Calculated properties

HSE06 hybrid DFT predicts that Sr2SiF8 (C2/m) (+2% uniaxial strain along [001]) has a calculated Eg (direct) of 8.835 eV, an E_strained − E_unstrained of 1.870 meV atom⁻¹ and a uniaxial stress (tension positive) of 2.043 GPa.
HSE06 hybrid DFT predicts that ordered Cd0.75Hg0.25Se (No. 121) has a calculated Eg (direct) of 1.037 eV.
HSE06 hybrid DFT gives GaCd2AgTe4 (No. 31) a calculated Eg (direct) of 1.422 eV and a mh* (harmonic average over directions) of 0.269 mₑ.
DFT-LDA gives AlB2N3 (No. 44) a calculated Eg (direct) of 3.228 eV.
DD-r2SCANH+SOC gives Hf2SnS2Se4 (P3m1) a calculated Eg (direct) of 2.123 eV.
HSE06 hybrid DFT gives Al2MgO4 spinel (No. 227) a calculated Eg (direct) of 7.192 eV.
HSE06+D3(BJ) predicts that CdI2-type SiS2 (No. 164) (uniaxial [11-20] strain of +1%) has a calculated Eg (direct) of 2.845 eV.
M06-SX gives GaZn2PN4 (No. 82) a calculated Eg (direct) of 4.804 eV.
r2SCAN+rVV10 predicts that ZrSSe (P3m1) (at 1.5 GPa) has a calculated Eg (direct) of 1.470 eV.
evGW0@r2SCAN gives Au2BaSiTe3Se (No. 1) (+1.6% strain along the [100] axis, no transverse cell relaxation) a calculated Eg (direct) of 1.752 eV.
evGW0@r2SCAN predicts that ordered In0.75Ga0.25P0.75As0.25 (No. 38) (+3% equibiaxial strain in (001), other strain components zero) has a calculated Eg (direct) of 0.828 eV.
HSE06 hybrid DFT predicts that ZrAgRb2OF5 (No. 107) has a calculated Eg (direct) of 5.006 eV.